Formula & Symmetry & Functional & Volumetric mass density [g/cm^3] & Signed distance to the hull of all other phases (positive above) [meV/atom] & Cohesive energy (E$_{coh}$) [eV/atom] & experiment \\
\hline
hexagonal CaH$_2$ & - & DFT-r2SCAN & 2.10 & 61 & 2.86 & CaH2 (Pnma): cohesive energy = 2.75 eV per atom; CaH2 (orthorhombic, Pnma): density = 1.9 g/cm³ (calculated from unit cell) \\
K4Na4O(O2)3 & P-6m2 & DFT-r2SCAN & 2.55 & 37 & 3.02 & - \\